First-principles data

C₆H₈BrN₃O₂ (space group No. 14) was studied in r²SCAN+rVV10, where its formation energy per atom equals -0.1 eV/atom. PuIn₂Bi (space group No. 123) was studied in r²SCAN+rVV10, where its formation energy per atom equals -0.5 eV/atom. V₂MoRu (space group No. 225) was studied in r2SCAN, where its formation energy per atom equals -0.3 eV/atom. Within r2SCAN, WMo₂ (space group No. 12) is found to have a formation energy per atom of 0.0 eV/atom. Within r²SCAN+rVV10, C₃H₉ClN₄O₇ (space group No. 2) is found to have a formation energy per atom of -0.4 eV/atom. Within r2SCAN, Pd₂RhSb (space group No. 123) is found to have a formation energy per atom of -0.3 eV/atom. Within r2SCAN, La₂Pd₃GaAl₄ (space group No. 115) is found to have a formation energy per atom of -0.8 eV/atom. Within r2SCAN, BaRhPdSn₂ (space group No. 119) is found to have a formation energy per atom of -0.7 eV/atom. Within r2SCAN, YPd₉Ga₂ (space group No. 123) is found to have a formation energy per atom of -0.6 eV/atom. Within r2SCAN, Y₂Pt₃GaSi₄ (space group No. 115) is found to have a formation energy per atom of -1.0 eV/atom. Within r²SCAN+rVV10, Rb₃Mg₂Cl₇ (space group No. 139) is found to have a formation energy per atom of -2.3 eV/atom. Within r2SCAN, V₃Ru₄Cu (space group No. 166) is found to have a formation energy per atom of -0.3 eV/atom. NaMg₄(AsO₄)₃ (space group No. 122) was studied in r2SCAN, where its formation energy per atom equals -2.2 eV/atom. Within r2SCAN, CsRuOsO6 (space group Imma) is found to have a formation energy per atom of -1.3 eV/atom. When Mn5Si3 (D88, P63/mcm) is measured, the formation enthalpy is -48 kcal/mol (298 K). Within r2SCAN, Mn₅Si₃ (space group No. 65) is found to have a formation energy per atom of -0.3 eV/atom. Ba₅Au₆ (space group No. 65) was studied in r2SCAN, where its formation energy per atom equals -0.8 eV/atom. Within r2SCAN, Mg5Zr (space group P4/mmm) is found to have a formation energy per atom of 0.0 eV/atom. Hf₂Ti₅In₅ (space group No. 12) was studied in r2SCAN, where its formation energy per atom equals -0.2 eV/atom. La2Mg2Al15 (space group R-3m) was studied in r2SCAN, where its formation energy per atom equals -0.2 eV/atom. Within r²SCAN+rVV10, KInThBr₆ (space group No. 163) is found to have a formation energy per atom of -1.7 eV/atom. Within r²SCAN+rVV10, Sn₄Sb₂P (space group No. 166) is found to have a formation energy per atom of 0.0 eV/atom. TbHoNCl₃ (space group No. 12) was studied in r²SCAN+rVV10, where its formation energy per atom equals -2.5 eV/atom. Cu₂SbBr₆ (space group No. 12) was studied in r²SCAN+U+rVV10, where its formation energy per atom equals -0.5 eV/atom. UV₂O₈ (space group No. 62) was studied in r2SCAN, where its formation energy per atom equals -2.8 eV/atom. Within r²SCAN+rVV10, Tl₂CaCdCl₆ (space group No. 99) is found to have a formation energy per atom of -1.7 eV/atom. MgPdCuSn (space group No. 216) was studied in r2SCAN, where its formation energy per atom equals -0.4 eV/atom. Mg₂Sn₃ (space group No. 74) was studied in r2SCAN, where its formation energy per atom equals 0.0 eV/atom. Ti₆Al₂N (space group No. 139) was studied in r2SCAN, where its formation energy per atom equals -0.7 eV/atom. Within r2SCAN, Co2NiGa4 (space group I4/mmm) is found to have a formation energy per atom of -0.2 eV/atom. La₆Cu₈P₈O₃ (space group No. 21) was studied in r2SCAN, where its formation energy per atom equals -1.4 eV/atom. Within r2SCAN, LaPd₂Zn₄ (space group No. 136) is found to have a formation energy per atom of -0.6 eV/atom. Within r²SCAN+rVV10, Cs3NaTh2S6 (space group C2/m) is found to have a formation energy per atom of -2.0 eV/atom.